a-InGaZnO (In:Ga:Zn = 4:1:1), O atom (bonded to 3 In and 1 Zn; 2.62 Å from the defect) at an O vacancy holding one H (charge -1; as H on metal; the missing O was bonded to 3 In and 1 Zn; nearest metals Zn at 1.6 Å, In at 2.1 Å, In at 2.2 Å, In at 3.6 Å and In at 3.7 Å) | HSE06 on r2SCAN geometries (remark: such values missed their lab check; a learned potential made the glass; it may ionize in a larger cell; metals trap two of the electrons, and in HSE06 such forms are almost never as stable as charge +1; includes a lasting rearrangement of the glass; the sign means little, as η is near 1) | C_Q(¹⁷O): -2.25 MHz